Simulation summary

compound; space group; case; experiment; functional; remark; theoretical VBM–CBM gap [eV]
AgAlTe2; P-3m1; +3% biaxial strain in the (0001) plane; unstrained AgAlTe2 (chalcopyrite, I-42d): band gap = 2.27 eV (300 K); DFT (PBEsol); -; 0.00
trigonal titanium(III) chloride (TiCl₃); No. 162; -; -; rev-vdW-DF2; -; 0.00
monoclinic manganous pyrophosphate (Mn₂P₂O₇); No. 14; -; -; PBE0; not the ground state; 5.41
tetragonal Li₆Se₂ClI; No. 123; -; -; PBE+D3(BJ); -; 3.43